formula, space group, method, formation enthalpy [eV/atom]
Y2GeBr2, "R-3m, #166", PET-OMat-S+D3(BJ) (machine-learned potential), -1.7
Rb2CaCl2I2, I4/mmm, rev-vdW-DF2, -2.2